{"compound": "AgCsO4Os", "space_group": "I-4, No. 82", "method": "DD-RSH-CAM", "computed minimum direct band gap [eV]": 3.662}
{"compound": "PTi", "space_group": "Fm-3m, No. 225", "method": "PBEsol", "remark": "without LO-TO splitting", "highest optical phonon frequency at Γ [1/cm]": 366}
{"compound": "InN2Sc", "space_group": "P4/nmm, No. 129", "method": "r2SCAN", "harmonic mean of the directional hole effective masses [m₀]": 0.508}
{"compound": "alpha-Zr", "space_group": "P63/mmc", "system": "+3% shear strain between [11-20] and [0001]", "experiment": "unstrained Zr (hexagonal, P63/mmc): band gap = 0 eV (a metal, no gap)", "method": "HSE06", "computed energy band gap [eV]": 0.0}
{"compound": "W5Ta4", "space_group": "C2/m", "method": "HSE06", "mean atomic volume [Å3/atom]": 17}
{"compound": "MoP2", "space_group": "C2/m, No. 12", "method": "AM05", "remark": "doubtful: it includes the strain energy of another functional's geometry", "heat of formation [eV atom⁻¹]": -0.6}
{"compound": "CoSi2Zr2", "space_group": "C2/m, No. 12", "system": "ε_[010] = -0.8%, uniaxial", "method": "PBEsol", "remark": "without LO-TO splitting", "highest optical phonon frequency at Γ [1/cm]": 430}
{"compound": "Ge2HfTaV2", "space_group": "P4mm, No. 99", "method": "SCAN+rVV10", "mean atomic volume [Å3/atom]": 15}
{"compound": "Fe2Pd", "space_group": "Fd-3m, No. 227", "method": "EAM (force field)", "K0 [GPa]": 188}
{"compound": "IrCoSi2", "space_group": "Pmn21", "method": "vdW-DF", "remark": "doubtful: it includes the strain energy of another functional's geometry", "heat of formation [eV atom⁻¹]": -0.4}
{"compound": "CdSSe3Sn3", "space_group": "R3m, No. 160", "method": "SevenNet-l3i5 (machine-learned potential)", "single-crystal elastic constant C44 [GPa]": 9.29, "isotropic Poisson ratio (VRH)": 0.345, "longitudinal sound velocity vl (polycrystalline) [km/s]": 2.642, "shear sound speed (polycrystalline) [km/s]": 1.286, "θD from elastic constants [K]": 144.4}
{"compound": "AgIn3La2", "space_group": "Cm, No. 8", "method": "SevenNet-l3i5 (machine-learned potential)", "lowest optical phonon frequency at Γ (imaginary shown as negative) [1/cm]": 40.67}
{"compound": "Cs3MoNaO8W", "space_group": "P3m1, No. 156", "method": "HSE06", "remark": "without LO-TO splitting", "highest optical phonon frequency at Γ [1/cm]": 961}
{"compound": "BaF5Sc", "space_group": "P4/mmm, No. 123", "method": "r2SCAN", "remark": "doubtful: two programs disagree under PBEsol", "εs": 20}
{"compound": "GaO4Ta", "space_group": "Cmmm, No. 65", "system": "ε_[010] = +2%, uniaxial", "method": "DD-RSH-CAM", "computed minimum direct band gap [eV]": 4.638}
{"compound": "NaRhS2", "space_group": "P-3m1, No. 164", "method": "PBE0", "computed energy band gap [eV]": 2.8}